According to r2SCAN on HSE06 geometries, the Te_P–V_P pair in GaP (charge +1, spin 1/2, about C1 symmetry, nucleus: P with 4 Ga at 2.33 to 2.37 Å, 2.37 Å from the atom with the most spin) (remark: this charge is never the stable one; the isotropic part lacks core polarization) has an isotropic ³¹P hyperfine coupling a of 115 MHz and an axial ³¹P hyperfine coupling b (A∥ = a + 2b) of 18.4 MHz.
According to r2SCAN on HSE06 geometries, the N_P–P_In pair in InP (charge +1, spin 1/2, about C3v symmetry, nucleus: P with 1 P at 2.26 Å and 3 In at 2.61 to 2.65 Å, 4.57 Å from the atom with the most spin, mean of 3 alike) (remark: this charge is never the stable one; the isotropic part lacks core polarization) has an isotropic ³¹P hyperfine coupling a of 9.08 MHz and an axial ³¹P hyperfine coupling b (A∥ = a + 2b) of 4.57 MHz.
According to HSE06 hybrid DFT, the P_Si–H_i pair in 3C-SiC (3C polytype, charge +1, spin 1/2, about C3v symmetry, nucleus: P with 1 H at 1.72 Å and 3 C at 1.77 Å, part of the defect and with the most spin) (remark: this charge is never the stable one; the isotropic part lacks core polarization) has an isotropic ³¹P hyperfine coupling a of 364 MHz and an axial ³¹P hyperfine coupling b (A∥ = a + 2b) of 183 MHz.
According to r2SCAN on HSE06 geometries, the Li_Ga–P_N pair in GaN (charge -1, spin 1/2, about C3v symmetry, nucleus: P with 3 Ga at 2.24 Å and 1 Li at 2.37 Å, part of the defect and with the most spin) (remark: the isotropic part lacks core polarization) has an isotropic ³¹P hyperfine coupling a of 595 MHz and an axial ³¹P hyperfine coupling b (A∥ = a + 2b) of 181 MHz.